PBEsol run on Al2S2IBr [Cm, no. 8] (remark: doubtful) finished: harmonic average of the effective mass of holes over crystal directions = 0.721 m_e
Tersoff (force field) run on zinc-blende Si0.5Ge0.5, +1% uniaxial strain along [110], other dimensions held finished: E_strain = 1.117 meV per atom, longitudinal stress in uniaxial tension (+) or compression (−) = 1.674 GPa
HSE12s run on Cu7Ga [Fm-3m] (remark: without LO-TO splitting) finished: highest Γ-point phonon frequency = 227 1/cm
PET-OMAD-S (machine-learned potential) run on SrCa4CdTe6 [C2/m] (remark: without LO-TO splitting) finished: highest Γ-point phonon frequency = 207 1/cm
HSE06 run on V2CGe [R-3m, no. 166] finished: volume per atom = 11.8 Å3/atom
HSE12s run on LaRuIrB2 [I-4m2] finished: volume per atom = 15.7 Å3/atom
r2SCAN run on IrNiCu [I4mm, no. 107], at 10 GPa finished: lowest Γ-point phonon frequency excluding acoustic modes (imaginary reported as negative) = 153.4 1/cm
PBEsol run on Mg2Y3Ag [P4/mmm, no. 123], on the lattice of Mg2Sc3Ag finished: phonon-limited basal-plane resistivity at 300 K = 39.42 uOhm cm, c-axis electron-phonon resistivity at 300 K = 59.81 uOhm cm, λ = 0.354, electron mean free path at 300 K = 4.506 nm